Simulation summary

With r2SCAN meta-GGA, we obtain for Sr3Ca5As4 [C2] a frequency of the highest optical mode at Γ in the computed cell of 226.0 cm^-1 and an enthalpy of mixing ΔH<sub>mix</sub> from the I4/mmm end members Sr<sub>2</sub>As and Ca<sub>2</sub>As of 44.79 meV atom⁻¹.